DFT results

Compound  Symmetry  System  Theory  Remark  Result
GaSb2P2As  P3m1  -  DFT (PBE)  doubtful: it relaxed to a cell whose proportions differ from the given one's by over 8%  volume 31 Å³ per atom
lead zirconate titanate 50/50 (Pb2ZrTiO6)  P4mm, no. 99  +1% [110] uniaxial strain  HSE06 hybrid DFT  -  calculated smallest direct gap 4.162 eV
F4 K1 Na1 Ni1  Fmm2, no. 42  ε_biax = -2% in the (110) plane  r2SCAN meta-GGA  -  net magnetic moment 0.0 μB per atom
Hf1 N2 Nb1  C2/m, no. 12  -  PET-OMat-S (machine-learned potential)  -  volume 11 Å³ per atom